amorphous InGaZnO4 generated with a cooling rate of 3 K/ps, Zn atom (neighbours O at 1.95, 1.99, 2.03 and 2.04 Å; nearest metal Zn at 2.95 Å; 2.43 Å from the defect) at interstitial H (charge +1; as a hydroxyl; nearest metals Ga at 2.3 Å, Zn at 2.4 Å, Zn at 2.5 Å, Ga at 2.6 Å and Zn at 3.2 Å) by LAK on r²SCAN geometries (remark: such values missed their lab check; a learned potential made the glass; the sign means little, as η is near 1) -> C_Q (e²qQ/h) of ⁶⁷Zn -17.1 MHz, EFG asymmetry parameter η 0.90
amorphous indium-zinc oxide (1:3 In:Zn), Zn atom (bonded to 4 O; 2.16 Å from the defect) at interstitial H (charge -1; as a hydroxyl; nearest metals Zn at 2.2 Å, Zn at 2.3 Å, In at 2.5 Å, In at 2.6 Å and In at 2.6 Å) by r2SCAN (remark: such values missed their lab check; a learned potential made the glass; it may ionize in a larger cell; metals trap two of the electrons, and in HSE06 such forms are almost never as stable as charge +1; includes a lasting rearrangement of the glass) -> C_Q (e²qQ/h) of ⁶⁷Zn 17.9 MHz, EFG asymmetry parameter η 0.59
amorphous In-Ga-Zn-O (In:Ga:Zn = 1:3:6), Zn atom (bonded to 4 O and 1 H; to 4 O without the defect; 2.08 Å from the defect) at interstitial H (charge -1; as H on metal; nearest metals Ga at 1.6 Å, Zn at 2.1 Å, In at 2.7 Å, Zn at 3.2 Å and Ga at 3.3 Å) by r2SCAN (remark: such values missed their lab check; a learned potential made the glass; usually not the lowest form at this charge; includes a lasting rearrangement of the glass) -> C_Q (e²qQ/h) of ⁶⁷Zn -23.2 MHz, EFG asymmetry parameter η 0.58